Relaxed structures from a DFT study of a Ga vacancy near the interface of SiO2 on GaN(1-100)

They can include metastable forms and reference structures, such as a clean host or a free molecule. Learned potentials proposed many of the starting structures, and made any amorphous part.

A periodic cell (Ga79H4N80O70Si35, charge +1), relaxed in r2SCAN:
268
Lattice="12.7344 0 0 0 10.3688 0 -0.7418 0.9081 25.2844" pbc="T T T"
N 10.862 4.701 0.402
Ga 10.883 2.728 0.58
N 1.354 4.735 0.625
N 4.552 4.839 0.613
Ga 10.914 7.936 0.637
Ga 1.363 8.043 0.594
N 10.83 9.888 0.631
N 1.446 10.027 0.59
Ga 1.374 2.779 0.665
N 7.701 4.604 0.687
Ga 7.728 8.02 0.685
Ga 4.57 2.879 0.789
Ga 4.531 8.064 0.795
N 4.607 10.013 0.821
Ga 7.715 2.692 0.942
N 7.681 9.985 0.897
Ga 12.446 5.419 1.45
Ga 12.497 0.23 1.484
Ga 9.325 5.361 1.54
Ga 2.91 5.482 1.513
N 12.485 2.178 1.556
Ga 6.172 5.43 1.594
N 9.323 7.31 1.622
N 12.527 7.371 1.575
Ga 9.333 0.209 1.714
Ga 2.965 0.277 1.677
N 2.962 2.228 1.668
N 9.385 2.154 1.724
N 2.902 7.418 1.666
N 6.141 7.368 1.689
Ga 6.131 0.271 1.824
N 6.087 2.212 1.837
N 12.462 4.778 3.302
Ga 12.488 2.821 3.397
N 2.918 4.79 3.383
N 9.306 4.774 3.421
Ga 12.511 7.991 3.417
N 12.501 9.954 3.357
Ga 2.922 2.83 3.487
Ga 9.356 2.821 3.517
N 6.126 4.801 3.496
Ga 2.883 8.036 3.494
Ga 6.164 8.025 3.518
Ga 9.343 7.969 3.458
N 9.332 9.926 3.52
N 2.955 9.981 3.492
Ga 6.128 2.842 3.611
N 6.134 9.963 3.605
Ga 4.487 5.562 4.036
N 1.328 2.169 4.343
Ga 10.931 5.403 4.34
Ga 1.319 0.226 4.364
Ga 10.95 0.216 4.373
N 10.941 2.174 4.408
Ga 1.303 5.404 4.368
Ga 7.75 5.437 4.399
N 1.331 7.359 4.399
N 4.525 7.389 4.423
N 7.746 7.373 4.426
N 10.936 7.356 4.385
Ga 4.521 0.235 4.458
Ga 7.762 0.231 4.451
N 4.509 2.238 4.475
N 7.751 2.192 4.452
N 1.246 4.709 6.1
Ga 1.31 2.843 6.179
Ga 10.927 2.835 6.23
N 7.701 4.785 6.244
N 10.889 4.784 6.2
Ga 10.951 7.997 6.224
N 1.314 9.918 6.182
N 10.929 9.951 6.218
Ga 4.457 2.659 6.326
Ga 7.746 2.826 6.273
Ga 1.394 7.931 6.265
Ga 4.495 7.968 6.311
Ga 7.757 8.019 6.258
N 4.563 9.951 6.262
N 7.753 9.966 6.279
N 2.855 2.029 7.099
Ga -0.172 5.409 7.087
Ga 2.9 10.454 7.139
Ga 12.517 10.592 7.135
N 6.144 2.2 7.187
N 9.334 2.197 7.188
N 12.483 2.167 7.159
Ga 9.353 5.426 7.154
N 6.15 7.378 7.191
N 9.351 7.374 7.165
N 12.512 7.361 7.205
N 2.946 7.483 7.23
Ga 6.146 10.591 7.164
Ga 9.363 10.608 7.156
N 4.4 4.5 7.259
Ga 6.255 5.473 7.308
N 3.775 4.516 8.33
Ga 2.97 2.655 8.87
Ga -0.221 2.819 8.961
Ga 6.224 2.834 9.026
Ga 9.364 2.83 9.024
N -0.208 4.783 8.974
N 9.395 4.782 9.002
Ga -0.191 8.048 9.018
Ga 2.972 8.008 9.02
Ga 6.174 8.044 9.027
Ga 9.388 8.03 8.989
N -0.196 9.981 8.994
N 2.965 9.977 9.029
N 6.166 9.979 8.999
N 9.37 9.98 8.995
N 6.348 4.793 9.104
N 1.39 2.212 9.85
N 4.585 2.195 9.853
Ga 4.74 5.506 9.88
N 7.796 7.38 9.888
Ga 1.388 10.575 9.944
Ga 4.564 10.586 9.918
Ga 7.766 10.625 9.894
Ga 10.958 10.618 9.92
N 7.778 2.206 9.982
N 10.952 2.208 9.955
Ga 7.884 5.433 10.017
Ga 10.925 5.424 9.957
N 4.573 7.408 9.995
N 10.973 7.375 9.963
Ga 1.075 5.598 10.056
N 1.402 7.436 10.104
Ga 1.393 2.87 11.636
N 4.558 4.813 11.637
Ga 4.56 2.85 11.654
N 1.384 4.839 11.723
Ga 7.797 8.054 11.673
N 4.55 9.975 11.742
N 7.74 9.993 11.695
N 10.962 9.965 11.739
Ga 7.74 2.84 11.842
Ga 10.956 2.86 11.789
N 10.933 4.812 11.816
Ga 10.973 8.019 11.788
N 1.395 9.957 11.777
N 7.83 4.784 11.854
Ga 4.591 8.046 11.866
Ga 1.432 8.051 12.072
N 2.964 2.24 12.516
N -0.144 2.165 12.615
N 6.263 7.343 12.622
Ga 9.344 10.596 12.618
N 6.096 2.158 12.716
N 9.362 2.159 12.668
Ga 3.013 5.443 12.653
Ga 6.168 5.393 12.658
N 9.343 7.434 12.675
Ga -0.196 10.563 12.712
Ga 2.979 10.631 12.733
Ga 6.152 10.561 12.684
Ga -0.22 5.387 12.812
Ga 9.373 5.455 12.859
N -0.225 7.334 12.933
N 3.114 7.385 13.118
H 9.398 2.433 13.653
O 2.886 4.462 14.136
Si 2.904 2.875 14.164
O 5.954 4.429 14.174
O 6.106 9.545 14.201
O 9.173 9.791 14.213
H 2.903 10.294 14.208
Si 0.051 2.76 14.259
Si 5.759 2.85 14.327
O -0.156 4.346 14.284
Si 6.385 7.973 14.277
Si 9.232 8.196 14.284
O -0.205 9.629 14.284
Si 12.165 8.093 14.547
O 9.533 5.032 14.615
O 1.524 2.299 14.783
O 4.279 2.363 14.822
Si 3.644 7.49 14.916
O 7.843 7.604 14.905
O 11.651 1.924 15.046
O 5.221 7.083 14.959
O 10.62 7.772 14.969
O 6.694 2.164 15.408
O 3.693 8.931 15.692
O 0.181 7.389 15.778
O 2.855 6.451 15.859
Si 9.398 4.703 16.188
O 7.927 4.131 16.5
Si 11.386 2.27 16.606
O 10.415 3.53 16.631
Si 7.298 2.693 16.81
O 8.281 1.468 17.099
O 0.071 2.675 17.245
O 9.641 5.877 17.262
Si 3.904 9.182 17.303
O 10.794 1.008 17.415
Si 0.107 7.607 17.402
Si 2.793 6.426 17.497
O 0.406 9.19 17.573
O 2.802 10.312 17.668
O 1.253 6.604 17.957
O 3.641 7.722 17.972
O 5.298 9.645 18.006
O 6.324 2.927 18.057
Si 9.366 1.058 18.185
O 3.432 5.104 18.163
O 11.487 7.318 18.211
Si 1.442 10.004 18.496
Si 10.133 6.546 18.644
Si 0.441 2.509 18.811
O 9.012 10.006 18.783
O 0.83 0.978 19.106
O 1.637 3.493 19.118
O 8.936 7.5 19.152
O 9.398 2.217 19.317
O 4.148 2.781 19.323
Si 3.116 4.012 19.33
Si 5.734 2.549 19.504
Si 5.63 9.845 19.612
O 11.928 2.947 19.716
O 1.823 8.999 19.675
Si 8.547 8.895 19.843
O 6.044 1.016 19.862
O 10.454 5.601 19.942
O 6.934 8.972 20.056
Si 10.592 2.383 20.407
O 4.305 9.543 20.52
O 6.357 3.438 20.714
O 3.185 4.631 20.811
Si 2.908 8.753 20.825
O 10.914 0.901 20.933
O 3.286 7.202 20.862
O 8.168 5.318 21.147
O 5.492 5.86 21.221
O 9.417 9.104 21.209
Si 9.769 5.066 21.32
O 10.09 3.482 21.473
Si 6.686 4.796 21.522
Si 3.889 5.882 21.505
O 12.049 8.965 21.771
Si 10.715 9.908 21.78
O 2.062 9.111 22.147
O 10.341 5.75 22.709
Si 0.578 9.263 22.781
O 6.684 4.671 23.149
O 3.474 5.805 23.083
O 0.31 10.852 23.102
O 10.522 10.433 23.293
O 2.619 0.882 23.836
O 8.194 11.04 23.814
O 8.25 6.608 23.928
O 5.414 11.069 23.879
Si 9.857 6.465 24.088
O 5.618 6.818 24.135
Si 1.082 1.277 24.244
Si 6.886 5.845 24.23
O 0.539 8.406 24.151
Si 9.729 1.036 24.269
O 0.772 2.841 24.348
Si 4.023 6.629 24.344
O 10.062 2.603 24.351
O 10.419 7.926 24.357
Si 6.846 1.17 24.534
Si 4.018 1.301 24.488
O 4.065 2.897 24.535
O 3.463 8.108 24.513
H 7.016 8.723 24.464
O 6.931 2.743 24.662
H 0.63 5.972 24.939

A periodic cell (Ga79H4N80O70Si35, charge +1), relaxed in r2SCAN:
268
Lattice="12.7344 0 0 0 10.3688 0 -0.7418 0.9081 25.2844" pbc="T T T"
N 10.951 4.694 0.436
Ga 10.95 2.72 0.604
Ga 1.425 8.031 0.619
N 1.495 10.022 0.625
Ga 1.445 2.784 0.717
N 7.751 4.587 0.706
N 1.451 4.736 0.734
N 4.601 4.818 0.655
Ga 10.968 7.924 0.656
Ga 7.767 8 0.701
N 10.892 9.878 0.657
Ga 4.628 2.861 0.818
Ga 4.579 8.041 0.821
N 4.647 9.992 0.845
Ga 7.771 2.677 0.946
N 7.728 9.968 0.916
Ga 12.554 0.233 1.511
Ga 9.381 5.348 1.537
Ga 12.535 5.418 1.514
N 12.552 2.187 1.608
Ga 6.21 5.405 1.65
N 9.374 7.297 1.63
N 12.581 7.367 1.613
Ga 9.382 0.195 1.724
Ga 3.017 0.263 1.711
N 9.446 2.138 1.728
N 3.019 2.216 1.719
Ga 3.027 5.464 1.655
N 6.186 7.348 1.703
N 2.949 7.403 1.709
Ga 6.176 0.236 1.848
N 6.151 2.174 1.835
Ga 12.56 2.826 3.446
N 9.419 4.76 3.417
N 12.604 4.792 3.44
Ga 12.556 8.009 3.438
N 12.564 9.975 3.4
Ga 3.014 2.828 3.532
Ga 9.42 2.806 3.516
N 3.049 4.785 3.535
N 6.219 4.764 3.489
Ga 2.97 8.006 3.529
Ga 6.18 7.958 3.54
Ga 9.379 7.957 3.462
N 9.384 9.912 3.532
N 2.989 9.966 3.529
Ga 6.207 2.817 3.598
N 6.167 9.91 3.628
Ga 1.38 0.249 4.403
Ga 10.988 0.224 4.385
N 1.401 2.233 4.443
N 7.825 2.154 4.442
N 11.004 2.179 4.423
Ga 7.834 5.395 4.371
Ga 11 5.423 4.363
Ga 1.46 5.458 4.429
N 7.792 7.338 4.422
N 1.378 7.386 4.448
N 10.983 7.371 4.403
Ga 4.567 0.207 4.483
Ga 7.799 0.197 4.452
N 4.593 2.172 4.467
Ga 4.657 5.353 4.497
N 4.555 7.307 4.462
Ga 10.98 2.834 6.24
Ga 4.658 2.935 6.231
N 7.82 4.755 6.208
N 10.996 4.793 6.217
Ga 10.936 8.028 6.237
N 1.39 9.949 6.244
N 10.966 9.979 6.233
Ga 7.818 2.804 6.256
Ga 1.446 2.899 6.272
Ga 4.504 7.895 6.294
Ga 1.327 7.983 6.28
Ga 7.747 7.977 6.252
N 4.525 9.87 6.295
N 7.763 9.932 6.28
N 1.54 4.964 6.471
Ga 6.141 5.332 7.027
N 3.047 2.238 7.101
N 6.2 2.168 7.142
Ga 6.145 10.572 7.145
Ga -0.191 0.259 7.165
N -0.156 2.232 7.158
N 9.397 2.187 7.185
Ga 9.379 5.421 7.152
Ga 12.507 5.48 7.228
N 6.12 7.299 7.155
N 9.355 7.37 7.159
N 12.493 7.416 7.24
Ga 2.971 10.624 7.151
Ga 9.368 10.601 7.16
N 2.788 5.503 7.252
N 2.832 7.1 7.266
N 2.81 4.981 8.687
Ga 2.951 2.902 8.886
N 6.115 4.78 8.9
Ga 6.156 2.827 8.965
Ga 9.333 2.839 9.018
Ga -0.244 2.857 8.993
N 9.322 4.788 8.987
N 12.442 4.809 9.028
Ga 6.116 8.007 8.985
Ga 9.343 8.025 8.987
N 2.927 9.948 8.962
N -0.224 10.011 9.002
N 6.123 9.96 8.971
N 9.338 9.978 8.992
Ga 2.891 7.996 9.088
Ga -0.23 8.07 9.085
Ga 4.516 5.483 9.746
N 1.39 2.229 9.822
N 4.525 2.216 9.813
N 7.729 7.362 9.843
N 7.723 2.215 9.933
N 10.92 2.218 9.947
Ga 7.723 5.412 9.887
Ga 1.279 5.518 9.887
Ga 1.371 10.611 9.933
Ga 4.521 10.599 9.88
Ga 7.718 10.626 9.865
Ga 10.919 10.631 9.924
Ga 10.867 5.434 9.977
N 4.513 7.407 9.954
N 10.914 7.388 9.964
N 1.339 7.441 10.109
Ga 1.365 2.891 11.62
Ga 4.522 2.861 11.623
N 4.491 4.823 11.552
Ga 7.742 8.044 11.633
N 7.745 4.789 11.749
N 1.34 4.854 11.672
N 4.501 9.98 11.699
N 7.697 9.989 11.662
N 10.922 9.974 11.735
Ga 7.687 2.847 11.794
Ga 10.916 2.868 11.789
N 10.866 4.814 11.815
Ga 4.539 8.047 11.835
Ga 10.923 8.026 11.789
N 1.364 9.969 11.757
Ga 1.377 8.05 12.047
N 2.935 2.247 12.5
N -0.174 2.174 12.597
N 9.306 2.166 12.637
Ga 2.956 5.444 12.607
Ga 6.092 5.397 12.568
N 6.209 7.345 12.582
N 9.282 7.436 12.646
Ga 6.106 10.56 12.647
Ga 9.293 10.601 12.597
N 6.057 2.156 12.681
Ga -0.243 5.393 12.741
Ga -0.228 10.573 12.702
Ga 2.943 10.64 12.717
Ga 9.292 5.456 12.81
N -0.274 7.342 12.913
N 3.067 7.389 13.094
H 9.323 2.443 13.622
Si 2.887 2.892 14.143
O 5.925 4.44 14.099
O 2.886 4.478 14.106
Si 0.029 2.785 14.236
O -0.189 4.368 14.238
Si 6.334 7.969 14.24
O 6.05 9.541 14.161
O 9.118 9.792 14.19
H 2.893 10.295 14.191
Si 5.737 2.865 14.289
Si 9.179 8.196 14.258
O -0.242 9.629 14.269
Si 12.12 8.092 14.528
O 9.418 5.042 14.579
O 1.503 2.33 14.767
O 4.263 2.377 14.803
O 5.176 7.076 14.927
Si 3.601 7.485 14.895
O 7.788 7.608 14.878
O 10.57 7.774 14.937
O 11.641 1.94 15.031
O 6.693 2.207 15.374
O 3.662 8.921 15.685
O 2.821 6.447 15.849
O 0.134 7.393 15.764
Si 9.339 4.726 16.16
O 7.878 4.165 16.535
Si 11.348 2.298 16.582
O 10.361 3.544 16.571
Si 7.246 2.721 16.805
O 8.209 1.489 17.134
O 0.018 2.716 17.248
O 9.627 5.893 17.235
Si 3.887 9.172 17.295
O 10.745 1.036 17.382
Si 0.084 7.606 17.388
Si 2.766 6.42 17.487
O 0.406 9.181 17.569
O 2.797 10.312 17.669
O 1.224 6.595 17.942
O 6.231 2.95 18.022
O 3.613 7.715 17.968
O 5.287 9.628 17.995
Si 9.332 1.08 18.181
O 3.405 5.102 18.162
O 11.465 7.33 18.203
Si 1.435 10.002 18.493
Si 10.112 6.553 18.626
Si 0.414 2.515 18.803
O 9.018 10.021 18.786
O 0.799 0.978 19.074
O 1.621 3.482 19.12
O 8.919 7.509 19.141
O 9.387 2.232 19.32
Si 3.086 4.031 19.349
O 4.129 2.81 19.398
Si 5.719 2.571 19.5
Si 5.628 9.86 19.595
O 11.917 2.948 19.733
O 1.823 9.012 19.687
O 6.045 1.034 19.825
Si 8.547 8.905 19.839
O 10.438 5.607 19.927
O 6.934 8.995 20.055
Si 10.575 2.393 20.415
O 4.306 9.577 20.512
O 6.395 3.446 20.696
O 3.121 4.686 20.818
Si 2.915 8.785 20.836
O 3.311 7.242 20.919
O 10.892 0.915 20.957
O 8.171 5.355 21.161
O 5.48 5.836 21.233
O 9.431 9.097 21.205
Si 9.77 5.084 21.318
O 10.072 3.496 21.477
Si 6.696 4.799 21.526
Si 3.881 5.894 21.532
O 12.074 8.989 21.78
Si 10.723 9.908 21.785
O 2.074 9.158 22.157
O 10.372 5.756 22.706
Si 0.593 9.29 22.8
O 3.495 5.791 23.118
O 0.327 10.876 23.141
O 6.715 4.667 23.155
O 10.55 10.408 23.31
O 8.246 11.031 23.845
O 2.654 0.873 23.864
O 5.455 11.056 23.906
O 8.305 6.581 23.972
Si 9.917 6.453 24.105
O 5.653 6.797 24.16
O 0.567 8.427 24.169
Si 9.784 1.025 24.291
Si 1.123 1.282 24.279
Si 6.927 5.829 24.251
O 10.141 2.588 24.379
O 0.827 2.848 24.399
Si 4.058 6.607 24.38
O 10.474 7.915 24.378
Si 4.057 1.285 24.514
O 3.492 8.085 24.545
H 7.059 8.708 24.479
Si 6.89 1.158 24.554
O 4.099 2.881 24.56
O 6.983 2.732 24.665
H 0.754 5.993 25.055

A periodic cell (Ga79H4N80O70Si35, charge +1), relaxed in r2SCAN:
268
Lattice="12.7344 0 0 0 10.3688 0 -0.7418 0.9081 25.2844" pbc="T T T"
N 10.877 4.688 0.358
Ga 10.902 2.718 0.553
Ga 1.413 2.783 0.646
N 1.424 4.736 0.594
N 4.569 4.83 0.638
Ga 10.929 7.932 0.621
Ga 1.402 8.035 0.586
N 10.847 9.881 0.626
N 1.474 10.02 0.582
N 7.716 4.603 0.689
Ga 7.737 8.009 0.688
Ga 4.594 2.872 0.8
Ga 4.548 8.052 0.808
N 4.624 10.005 0.826
Ga 7.731 2.691 0.936
N 7.699 9.976 0.898
Ga 12.487 5.423 1.323
Ga 12.524 0.219 1.454
N 12.514 2.163 1.52
Ga 9.347 5.348 1.517
Ga 6.172 5.422 1.642
Ga 2.957 5.463 1.59
N 9.347 7.296 1.618
N 12.549 7.37 1.552
Ga 9.35 0.204 1.706
Ga 2.985 0.272 1.682
N 9.41 2.15 1.713
N 2.978 2.225 1.677
N 2.915 7.404 1.679
N 6.162 7.364 1.687
Ga 6.15 0.259 1.832
N 6.114 2.2 1.836
N 12.5 4.764 3.148
Ga 12.511 2.804 3.343
N 12.529 9.948 3.345
N 9.367 4.763 3.425
Ga 9.352 7.959 3.448
Ga 12.535 7.996 3.386
Ga 2.958 2.836 3.498
Ga 9.379 2.805 3.507
N 2.932 4.797 3.463
N 6.157 4.804 3.491
Ga 2.938 8.008 3.503
Ga 6.154 7.994 3.521
N 9.35 9.914 3.514
N 2.966 9.964 3.494
Ga 6.141 2.855 3.609
N 6.152 9.943 3.612
Ga 1.253 5.418 4.232
Ga 11.025 5.408 4.209
Ga 1.347 0.225 4.346
N 1.338 2.175 4.348
Ga 7.774 0.229 4.441
Ga 10.971 0.194 4.351
N 10.976 2.142 4.373
N 7.779 2.191 4.447
Ga 4.519 5.448 4.42
Ga 7.779 5.426 4.375
N 10.965 7.344 4.38
N 1.34 7.353 4.414
N 4.538 7.39 4.432
N 7.769 7.367 4.425
Ga 4.537 0.236 4.454
N 4.529 2.19 4.455
N 0.552 4.609 5.908
N 11.621 4.619 5.929
Ga 11.024 2.749 6.199
Ga 1.273 2.773 6.19
N 4.704 4.741 6.163
N 7.82 4.787 6.232
Ga 1.395 7.996 6.247
Ga 7.75 8.039 6.243
Ga 10.97 7.999 6.212
N 10.953 9.944 6.212
N 1.364 9.967 6.2
Ga 7.776 2.824 6.267
Ga 4.537 2.863 6.271
Ga 4.538 7.995 6.283
N 4.55 9.982 6.281
N 7.774 9.981 6.28
N 2.904 2.238 7.122
N 12.515 2.103 7.209
N 6.17 2.202 7.167
N 9.402 2.237 7.165
Ga 6.126 5.442 7.159
N 6.168 7.39 7.177
N 9.379 7.393 7.174
N 2.951 7.552 7.238
Ga -0.204 10.544 7.181
Ga 2.938 10.612 7.161
Ga 6.153 10.617 7.166
Ga 9.384 10.621 7.151
Ga 9.14 5.532 7.329
N -0.196 7.45 7.254
Ga -0.159 5.576 7.37
Ga -0.218 2.821 9.003
Ga 9.361 2.832 9.027
Ga 2.955 2.879 8.95
Ga 6.171 2.855 8.991
N 6.193 4.813 9.001
N 9.377 4.794 9.04
Ga 6.151 8.036 9.018
Ga 9.391 8.062 9.027
N -0.2 9.983 9.032
N 2.956 10.003 9.008
N 6.156 9.982 8.991
N 9.368 10.005 8.992
N -0.213 4.793 9.078
N 2.96 4.778 9.142
Ga 2.963 8.034 9.082
Ga -0.163 8.063 9.129
N 1.376 2.195 9.879
N 4.568 2.203 9.854
Ga 4.569 5.473 9.869
N 7.782 7.378 9.873
Ga 4.559 10.615 9.915
Ga 7.742 10.645 9.886
Ga 10.953 10.634 9.943
N 7.754 2.233 9.951
N 10.936 2.223 9.97
Ga 7.754 5.429 9.99
Ga 10.94 5.44 10.025
Ga 1.401 5.486 9.967
N 4.567 7.416 9.999
N 10.959 7.387 9.985
Ga 1.39 10.607 9.968
N 1.409 7.424 10.124
Ga 1.386 2.89 11.658
Ga 4.554 2.867 11.658
N 4.577 4.825 11.693
Ga 7.781 8.057 11.668
N 4.537 9.979 11.736
N 7.732 10 11.682
Ga 7.719 2.847 11.824
Ga 10.946 2.866 11.816
N 7.795 4.791 11.82
N 10.909 4.813 11.848
N 1.362 4.851 11.774
Ga 10.963 8.028 11.818
N 1.392 9.955 11.79
N 10.952 9.975 11.753
Ga 4.581 8.044 11.867
Ga 1.423 8.035 12.065
N 2.962 2.246 12.53
N -0.154 2.169 12.631
N 6.259 7.353 12.627
Ga 9.328 10.604 12.622
N 6.092 2.159 12.712
N 9.338 2.167 12.664
Ga 2.999 5.431 12.683
Ga 6.156 5.402 12.679
N 9.323 7.439 12.678
Ga -0.197 10.569 12.727
Ga 2.974 10.638 12.736
Ga 6.139 10.565 12.677
Ga -0.213 5.392 12.807
Ga 9.343 5.46 12.849
N -0.24 7.343 12.941
N 3.106 7.386 13.128
H 9.354 2.446 13.649
Si 2.909 2.875 14.18
O 5.993 4.42 14.195
O 2.908 4.462 14.18
O 6.096 9.556 14.199
O 9.158 9.795 14.215
H 2.913 10.297 14.214
Si 0.046 2.77 14.273
Si 5.768 2.844 14.329
O -0.182 4.353 14.296
Si 6.374 7.984 14.28
Si 9.217 8.2 14.29
O -0.219 9.634 14.298
O 9.459 5.017 14.604
Si 12.154 8.096 14.553
O 1.522 2.308 14.794
O 4.289 2.355 14.828
Si 3.634 7.491 14.919
O 7.829 7.614 14.916
O 5.213 7.087 14.96
O 10.606 7.772 14.969
O 11.652 1.922 15.057
O 6.705 2.145 15.404
O 3.688 8.932 15.698
O 0.17 7.389 15.782
O 2.851 6.456 15.871
Si 9.357 4.697 16.18
O 7.898 4.119 16.535
Si 11.368 2.28 16.608
O 10.382 3.527 16.613
Si 7.277 2.673 16.82
O 8.256 1.447 17.122
O 9.618 5.883 17.238
O 0.042 2.706 17.26
Si 3.896 9.183 17.308
O 10.783 1.014 17.416
Si 0.096 7.603 17.405
Si 2.786 6.427 17.509
O 0.392 9.185 17.584
O 2.792 10.313 17.67
O 1.244 6.604 17.964
O 3.632 7.726 17.983
O 5.291 9.646 18.012
O 6.282 2.899 18.051
Si 9.359 1.051 18.192
O 3.421 5.107 18.185
O 11.473 7.305 18.205
Si 1.432 10.005 18.498
Si 10.114 6.535 18.625
Si 0.424 2.516 18.82
O 9.032 9.995 18.796
O 0.816 0.982 19.096
O 1.619 3.499 19.134
O 8.924 7.488 19.149
O 9.388 2.214 19.32
O 4.124 2.774 19.341
Si 3.099 4.012 19.348
Si 5.711 2.54 19.51
Si 5.626 9.839 19.617
O 11.918 2.94 19.741
O 1.818 9.008 19.683
Si 8.547 8.883 19.845
O 6.028 1.011 19.88
O 10.429 5.573 19.912
O 6.936 8.972 20.056
Si 10.575 2.376 20.415
O 4.307 9.522 20.526
O 6.341 3.439 20.711
O 3.17 4.621 20.834
Si 2.904 8.745 20.827
O 10.893 0.893 20.942
O 3.261 7.188 20.871
O 8.149 5.319 21.139
O 5.475 5.858 21.233
O 9.42 9.079 21.215
Si 9.748 5.059 21.298
O 10.063 3.476 21.477
Si 6.669 4.794 21.523
Si 3.872 5.876 21.523
O 12.058 8.962 21.763
Si 10.716 9.891 21.778
O 2.068 9.108 22.152
O 10.335 5.758 22.673
Si 0.582 9.259 22.778
O 3.467 5.8 23.105
O 0.322 10.849 23.1
O 6.679 4.667 23.152
O 10.535 10.407 23.297
O 2.643 0.87 23.83
O 8.208 11.026 23.81
O 8.246 6.609 23.913
O 5.432 11.062 23.883
Si 9.852 6.46 24.055
O 5.617 6.815 24.142
O 0.538 8.401 24.146
Si 1.108 1.27 24.235
Si 6.886 5.843 24.233
Si 9.743 1.022 24.259
O 10.085 2.587 24.333
O 0.806 2.835 24.335
O 10.427 7.914 24.345
Si 4.025 6.62 24.367
Si 6.864 1.162 24.534
Si 4.036 1.292 24.494
O 4.08 2.888 24.545
O 3.462 8.099 24.529
H 7.045 8.716 24.466
O 6.96 2.735 24.658
H 0.777 5.964 24.91
